Ge_In + H near the interface of amorphous HfO2 on amorphous In3GaZn2O8, 3.3 Å into the amorphous In3GaZn2O8 from interface 1; HSE06 (remark: one site in one model; its depth differs with its charge; not checked against measurements); E_reaction (passivation, H2 reservoir) at E_F = E_midgap of amorphous In3GaZn2O8, negative for exothermic: -1.38 eV
W_Ga + H near the interface of amorphous Al2O3 on amorphous InGaZnO4, 6.7 Å into the amorphous InGaZnO4 from interface 1; HSE06 (remark: one site in one model; includes a wider rearrangement of the stack; not checked against measurements); E_reaction (passivation, H2 reservoir) at E_F = E_midgap of amorphous InGaZnO4, negative for exothermic: -1.70 eV
an As dangling bond (backed by two Ga and one In) with added H near the interface of Al2O3 on In0.5Ga0.5As(110), 0.6 Å into the In0.5Ga0.5As from interface 1, the upper (110) face of In0.5Ga0.5As against Al2O3; r2SCAN (remark: one site in one model; the defect moves or rebonds away from this site; a lower structure may be missing; not checked against measurements); E_pass (vs. H2 molecules, E_F at In0.5Ga0.5As midgap, exothermic if negative): 0.54 eV
W_Ga + H near the interface of amorphous SiO2 on amorphous InGaZnO4, 6.1 Å into the amorphous InGaZnO4 from interface 1; r2SCAN (remark: one site in one model; includes a wider rearrangement of the stack; an unsure charge correction; the passivant doesn't stay bonded at the defect; not checked against measurements); E_reaction (passivation, H2 reservoir) at E_F = E_midgap of amorphous InGaZnO4, negative for exothermic: -1.21 eV
O vacancy decorated with 2 H atoms near the amorphous HfO2/amorphous In2O3 interface, 1.3 Å into the amorphous In2O3 from interface 1; r2SCAN (remark: one site in one model; a nearby site is lower; a lower state of another sort isn't counted; a lower structure may be missing; the passivant doesn't stay bonded at the defect; not checked against measurements); E_reaction (passivation, H2 reservoir) at E_F = E_midgap of amorphous In2O3, negative for exothermic: -2.35 eV
a Si dangling bond (backed by one Ge, one O and one Si) with added H near the interface of HfO2/SiO2 on Si0.5Ge0.5(001) strained to Si, 0.6 Å into the Si0.5Ge0.5 from interface 1, the upper (001) face of Si0.5Ge0.5 against SiO2; HISS (remark: one site in one model; a lower structure may be missing; the same calculation in HSE06 missed its lab check); E_pass (vs. H2 molecules, E_F at Si0.5Ge0.5 midgap, exothermic if negative): -1.34 eV
C on Si's site with added H near the interface of HfO2/SiO2 on Si0.75Ge0.25(001) strained to Si, 3.1 Å into the Si0.75Ge0.25 from interface 1, the upper (001) face of Si0.75Ge0.25 against SiO2; r2SCAN (remark: one site in one model; not checked against measurements); E_pass (vs. H2 molecules, E_F at Si0.75Ge0.25 midgap, exothermic if negative): 0.12 eV
a C dangling bond (backed by three Si) with added H near the interface of SiO2 on 4H-SiC(11-20), 0.9 Å into the 4H-SiC from interface 2; HSE06 (remark: one site in one model; a lower structure may be missing; this method missed its lab check); energy change on passivation with the atomic chemical potential set by H2 molecules and the Fermi level at the center of the 4H-SiC bandgap (negative if energy is released): -2.05 eV
Si dangling bond (backed by three O) with added H near the interface of SiO2 on Si(001) (model 4), 3.3 Å into the amorphous SiO2 from interface 1; HSE06 (remark: one site in one model; its depth differs with its charge; a lower structure may be missing; this method missed its lab check); energy of passivation with H2 molecules as the source or sink of atoms (E_F midway between the Si VBM and CBM, negative if exothermic): -1.70 eV
oxygen vacancy complexed with hydrogen in the vicinity of the interface of amorphous Al2O3 with bixbyite-type In2O3(001), 1.9 Å into the amorphous Al2O3 from interface 1; HISS (remark: one site in one model; includes a wider rearrangement of the stack; a lower structure may be missing; the passivant doesn't stay bonded at the defect; its depth differs with its charge; not checked against measurements); ΔE_pass (vs. molecular H2, E_F at bixbyite In2O3 midgap, negative if exothermic): -2.69 eV
Sn on Zn's site with added H near the interface of amorphous Al2O3 on amorphous InGaZn4O7, 0.3 Å into the amorphous InGaZn4O7 from interface 1; HISS (remark: one site in one model; its depth differs with its charge; not checked against measurements); E_reaction (passivation, H2 reservoir) at E_F = E_midgap of amorphous InGaZn4O7, negative for exothermic: -1.44 eV
an N dangling bond (backed by two Si) with added H near the interface of Si3N4 on Si(001), 0.6 Å into the amorphous Si3N4 from interface 2; HSE06 (remark: one site in one model; a lower structure may be missing; not checked against measurements); energy of passivation with H2 molecules as the source or sink of atoms (E_F midway between the Si VBM and CBM, negative if exothermic): -1.07 eV